compound  system  method  remark  result
alpha-GaN  Sc–vacancy defect pair (Sc_Ga–v_N), charge -1, spin 1, about Cs symmetry, nucleus: Ga with 3 N at 1.99 to 2.01 Å, 2.89 Å from the atom with the most spin, mean of 2 alike  HSE  the ground state is unsure  ⁶⁹Ga quadrupolar coupling constant C_Q -12.3 MHz; quadrupole asymmetry parameter 0.67; N↑ − N↓ in the atom's Voronoi cell 0.270 electrons; s-orbital spin population in the atom's PAW sphere 0.074 electrons; p-orbital spin population in the atom's PAW sphere 0.077 electrons; atomic d spin population ρ_d (PAW sphere) 0.012 electrons
β-Ga₂O₃  Be–Ge defect pair (Be_Ga–Ge_Ga), charge +1, spin 1/2, on the Ga site with 4 O at a mean 1.84 Å and the Ga site with 4 O at a mean 1.84 Å, about C1 symmetry, nucleus: Ga with 6 O at 1.94 to 2.09 Å, 4.17 Å from the atom with the most spin  DD-PBE0 on HSE06 geometries  -  ⁶⁹Ga quadrupolar coupling constant C_Q 9.50 MHz; N↑ − N↓ in the atom's Voronoi cell 0.000 electrons